Relaxed structures from a DFT study of the gas-phase silylation Mo((CH3)3CN)2Cl2 + Si2H6 → Mo((CH3)3CN)2(SiH3)Cl + SiH3Cl

They can include metastable forms and fragments. Learned potentials proposed many of the starting structures.

A free molecule (8 C, 1 Cl, 21 H, 1 Mo, 2 N and 1 Si atoms, singlet), relaxed in ωB97X-D3(BJ):
34
pbc="F F F"
Mo 1.724 0.805 -0.042
C -0.279 -1.935 -1.805
H -1.036 -1.201 -1.493
H -0.776 -2.898 -1.998
H 0.175 -1.582 -2.744
C 0.794 -2.1 -0.721
C 0.172 -2.546 0.608
H -0.3 -3.535 0.494
H 0.943 -2.615 1.39
H -0.593 -1.829 0.938
C 1.871 -3.095 -1.174
H 1.43 -4.09 -1.346
H 2.34 -2.753 -2.109
H 2.656 -3.187 -0.408
N 1.427 -0.813 -0.518
C -2.014 1 0.446
H -1.976 1.386 -0.583
H -3.021 1.185 0.853
H -1.846 -0.085 0.415
C -0.954 1.685 1.316
C -0.928 1.083 2.727
H -0.148 1.562 3.337
H -0.72 0.003 2.682
H -1.902 1.233 3.22
C -1.2 3.199 1.374
H -2.186 3.411 1.818
H -1.172 3.632 0.362
H -0.426 3.691 1.982
N 0.356 1.48 0.735
Cl 3.811 1.326 0.775
Si 1.049 1.739 -2.271
H -0.337 1.351 -2.647
H 1.11 3.229 -2.258
H 1.957 1.262 -3.354
